DFT results

Within harmonic transition-state theory on rev-vdW-DF2, the reaction CH3CH(CH3)O* → CH3C(CH3)O* + H* on Al-terminated γ-TiAl(110) (remark: this method missed its lab check on barriers) is found to have a log10 of the rate constant of the forward reaction in s⁻¹ at 200 °C of -2.9, a log10 of the rate constant of the forward reaction in s⁻¹ at 300 °C of -0.2, a log10 of the rate constant of the forward reaction in s⁻¹ at 400 °C of 1.6 and a log10 of the reverse rate coefficient in s⁻¹ per surface site at 300 °C, for unit coverages of the reacting species of 0.2.